Simulation summary

Task: estimate the r2SCAN-D4/SMD//B3LYP-D4 with no outer waters result for the aqueous conversion of [VO2(C4H6O6)(H2O)3]⁺ (distorted octahedral, singlet, ligand bound by 1 carboxyl O, protonated at alcohol O ×2 and carboxyl O ×2) to [VO(C4H5O6)(OH)(H2O)2]⁺ (trigonal bipyramidal, singlet, ligand bound by 1 alcohol O, protonated at alcohol O and carboxyl O ×2) (balanced by liquid water; ligand, in any protonation state: L-tartrate) (remark: not checked against measurements).
Answer: standard Gibbs energy change at 25 °C -10.6 kJ/mol

Task: estimate the r2SCAN+rVV10 result for monoclinic (P21/c) ZrO2 with Y on 18.8% of the cation sites and compensating vacancies on 4.69% of the O sites (stress-free, one quasi-random Zr26Y6O61 cell).
Answer: mean static permittivity (at fixed strain) 18.7, mean optical permittivity 4.61, lowest principal static permittivity (at fixed strain) 16.5, middle principal static permittivity (at fixed strain) 19.2 and highest principal static permittivity (at fixed strain) 20.3

Task: estimate the HSE06-D3(BJ)//r2SCAN+rVV10 result for the reaction [C4H9O3P]H* + Ru(EtCp)2 → [C4H9O3P]Ru(EtCp)* + EtCpH (Ru(EtCp)2 = bis(ethylcyclopentadienyl)ruthenium) at a full inhibitor layer of butylphosphonic acid (bound by BuPO3H2 + OH* → PC4H10O3* + H2O; 5.4 per nm²), less one molecule per cell, on amorphous Al2O3 with 7.2 OH per nm² (1.11 nm² cell) (remark: not checked against measurements; one patch of a glass that a learned potential made; the reference layer relaxed to a lower form; the slab has a lower form).
Answer: transition-state energy (relative to the separated reactants) 1.82 eV, activation barrier (from the adsorbed state) 2.63 eV, reaction energy (from the separated reactants to the adsorbed products) 1.11 eV and reaction energy (from the separated reactants to the separated products) 1.55 eV

Q: What does rev-vdW-DF2 give for Cu3/Si0.5Ge0.5(100)-(2×1):H (one H per surface dimer atom) (lowest-energy isomer identified, without surface reaction) (remark: the same calculation in r2SCAN+rVV10 missed its lab check; rests on an intact structure that is metastable against reacting with the surface; the flat form isn't level)?
A: The energy per atom relative to the bulk metal is 1.35 eV and the binding energy per atom against free atoms (positive if bound) is 2.25 eV.

Task: estimate the DD-RSH-CAM result for interstitial H in ZrO2 in P42/nmc (remark: this method missed its lab check).
Answer: highest stable charge 1 e and lowest stable charge -1 e

Q: What does harmonic transition-state theory on RPBE//rev-vdW-DF2 give for CHNH2* → NH2* + CH* on Al-terminated Al3Ti(110)?
A: The log10 of the forward rate constant in s⁻¹ (200 °C) is 8.4, the log10 of the forward rate constant in s⁻¹ (300 °C) is 9.4, the log10 of the forward rate constant in s⁻¹ (400 °C) is 10.0 and the log10 of the backward rate constant in s⁻¹ (300 °C, per site at unit coverages) is -1.7.

Task: estimate the r2SCAN meta-GGA result for the O self-interstitial in ZnO (charge state 0) (remark: such values missed their lab check).
Answer: initial-state O 1s binding-energy shift from the perfect crystal (one atom 3.6 Å from the defect's centre) 0.05 eV and initial-state O 1s binding-energy shift from the perfect crystal (one atom 4.1 Å from the defect's centre) -0.12 eV

Task: estimate the ωB97M-V//ωB97X-D3(BJ) result for the gas-phase dissociative ionization e⁻ + BuPO3H2 → CH2CH2P(O)(OH)2 + C2H5⁺ + 2 e⁻ (parent molecule: butylphosphonic acid) (remark: not checked against measurements).
Answer: thermochemical threshold energy at 0 K 11.74 eV